DFT results

VSnSe₄ (No. 2)
functional: rVV10
remark: doubtful: it relaxed to a cell whose proportions differ from the given one's by over 8%
DOS within ~0.4 eV of EF: 0.686 states/eV per atom
spin polarization around the Fermi energy: 40.28 %
Voigt–Reuss–Hill shear modulus: 16.90 GPa
isotropic Young's modulus in the Voigt–Reuss–Hill (VRH) scheme: 44.46 GPa
maximum local spin moment: 0.934 μB
Hill-averaged Poisson ratio: 0.315

Hf3ZrMn2 (P4/mmm), neutral Hf vacancy (4-fold site), 24-atom cell
functional: r2SCAN meta-GGA
DOS within ~0.4 eV of EF: 0.900 states/eV per atom
spin polarization around the Fermi energy: -6.03 %
total magnetic moment per cell: 21.07 μB
maximum local spin moment: 3.226 μB

IrNi₇ (No. 225), Ag at the Ni position (Ag_Ni) (next to 2 Ir and 10 Ni), 1 in 28
functional: r2SCAN meta-GGA
DOS within ~0.4 eV of EF: 1.177 states/eV per atom
spin polarization around the Fermi energy: -58.10 %
total magnetic moment per cell: 21.72 μB
maximum local spin moment: 0.885 μB

HfTiInAl (No. 99)
functional: HSE06 hybrid DFT
DOS within ~0.4 eV of EF: 0.540 states/eV per atom

Rb₂NbCl₆ (No. 225), I at the Cl position (I_Cl), 1 in 24
functional: r²SCAN+D3(BJ)-ATM
DOS within ~0.4 eV of EF: 0.790 states/eV per atom

NbFeIrNi (No. 47), Li at the Ni position (Li_Ni), 1 in 8
functional: DFT (PBEsol)
DOS within ~0.4 eV of EF: 0.649 states/eV per atom
spin polarization around the Fermi energy: -40.50 %
total magnetic moment per cell: 12.23 μB
maximum local spin moment: 1.789 μB

Cs₄O₅At (No. 79), N at the O position (N_O) (site 2 of 2), 1 in 15
functional: DFT (PBEsol)
DOS within ~0.4 eV of EF: 0.267 states/eV per atom

YCo₂AlC (No. 63), Cu at the Co position (Cu_Co), 1 in 12
functional: BEEF-vdW
DOS within ~0.4 eV of EF: 0.573 states/eV per atom

Rh₂AgSi (No. 123), Al at the Si position (Al_Si), 1 in 8
functional: DFT (PBEsol)
DOS within ~0.4 eV of EF: 0.516 states/eV per atom

Hf₃ZrN (No. 221), O at the N position (O_N), 1 in 8
functional: HSE06 hybrid DFT
DOS within ~0.4 eV of EF: 0.685 states/eV per atom

AgIn₄Bi (No. 6), Pb at the In position (Pb_In) (site 3 of 4), 12.5% Pb
functional: r2SCAN meta-GGA
DOS within ~0.4 eV of EF: 0.395 states/eV per atom

Ta₅Si₃ (No. 69), Ag at the Ta position (Ag_Ta) (11-fold site), 1 in 20
functional: WC
DOS within ~0.4 eV of EF: 0.349 states/eV per atom

W₂B (No. 140), Fe at the W position (Fe_W), 6.25% Fe
functional: HSE06 hybrid DFT
DOS within ~0.4 eV of EF: 0.375 states/eV per atom
spin polarization around the Fermi energy: -2.81 %
total magnetic moment per cell: 2.583 μB
maximum local spin moment: 3.072 μB

austenite (Fe)
functional: optB88-vdW
DOS within ~0.4 eV of EF: 1.420 states/eV per atom
spin polarization around the Fermi energy: -43.96 %
maximum local spin moment: 2.580 μB
observed: ordered moment 0.7 μB (γ (fcc), for Fe, approximate, metastable γ-Fe at low temperature)

Zr6FeSi2 (P31m)
functional: r2SCAN meta-GGA
DOS within ~0.4 eV of EF: 1.008 states/eV per atom

Cu₂Ni₃Ge₂ (No. 166)
functional: DFT-LDA
DOS within ~0.4 eV of EF: 0.468 states/eV per atom

Si₁₁C (No. 115), Ge at the Si position (Ge_Si) (site 4 of 6), 1 in 44
functional: optB88-vdW
DOS within ~0.4 eV of EF: 0.056 states/eV per atom

In₃GeO₆ (No. 36)
functional: BEEF-vdW
DOS within ~0.4 eV of EF: 0.114 states/eV per atom

TaMnCoGa (No. 216), Ru at the Co position (Ru_Co), 1 in 8
functional: DFT (PBEsol)
DOS within ~0.4 eV of EF: 0.821 states/eV per atom

CsRb₃K₂As₂ (No. 156)
functional: DFT (PBEsol)
DOS within ~0.4 eV of EF: 0.751 states/eV per atom

NiAgCu₂In₂ (No. 156), Cd at the Ag position (Cd_Ag), 1 in 6
functional: DFT (PBEsol)
DOS within ~0.4 eV of EF: 0.332 states/eV per atom

Ta₂TiPt₂Se₁₀ (No. 1), neutral Pt monovacancy (V_Pt) (site 1 of 2), 30-atom cell
functional: rVV10
DOS within ~0.4 eV of EF: 0.389 states/eV per atom

BaPtGe₃ (No. 107), Fe at the Pt position (Fe_Pt), 1 in 5
functional: r2SCAN meta-GGA
DOS within ~0.4 eV of EF: 0.372 states/eV per atom

Sc₄As₃Se (No. 65)
functional: r²SCAN+D3(BJ)-ATM
DOS within ~0.4 eV of EF: 0.257 states/eV per atom